Simulation summary

Calculations on Ag2Li3 in P4/mmm with PBE yield an E_form of -0.2 eV per atom.

With GFN1-xTB (tight binding), we obtain for WZrS2Se2 in Pm (remark: doubtful: it relaxed to a cell whose proportions differ from the given one's by over 8%; without LO-TO splitting) a top zone-centre optical mode of 378 cm-1.

With PBEsol, we obtain for NiAs-type PtSb in P63/mmc a DOS within ~0.2 eV of EF of 0.449 states/eV per atom.

Calculations on EuZnTe2 in R-3m with PBE yield an average band velocity magnitude at EF of 1.287 10⁵ m/s and a maximum site-projected spin moment of 6.587 Bohr magnetons.

With PBE, we obtain for ordered Hf0.5Zr0.5SiO4 in I-4m2 (biaxially strained by +4.5% in the (001) plane) a calculated lowest direct band-gap energy E_dir of 4.651 eV.

With PBE+U, we obtain for CrSrNaO3 in Cmce a cell volume per atom of 16 Å3/atom.

Calculations on W3H8 in Cmmm with PBE yield an E_form of 0.5 eV per atom.

Calculations on TbTe in I4/mmm with r²SCAN (remark: not the ground state) yield a total magnetic moment per atom of 0.0 Bohr magnetons per atom.

With MACE-MPA-0 (machine-learned potential), we obtain for PdCoFe in P3m1 a B0 of 155 GPa.

Calculations on Mg3NH3 in Pm-3m with PBEsol yield a calculated electronic band gap of 3.1 eV.

Calculations on a sheet of HfSeTe (+4.8% biaxial strain in its plane) with RPBE (remark: doubtful) yield an ionization potential (IP) of 5.1 eV.

With AM05, we obtain for CrLiCsO4 in F-43m a wavenumber of the lowest-lying optical phonon at the Brillouin zone centre (negative if imaginary) of -33.72 cm-1.

With PBEsol, we obtain for YAlO3 in Imma (-0.75% uniaxial strain along [100]) a me* of 0.79 mₑ.

Calculations on Y2GaH9 in P-3m1 with PBE yield a hole effective mass (harmonic mean over directions) of 0.614 mₑ.

Calculations on TiGeO4 in P-42_1m (with the lattice vectors of SnGeO4) with PBE yield an average distance from each atom to its closest neighbor of 1.972 Å and an average Ti-site bond length (6 nearest neighbors) of 2.025 Å.

Calculations on LaScO3 in P3m1 with AM05 (remark: doubtful: it includes the strain energy of another functional's geometry) yield an E_form of -3.5 eV per atom.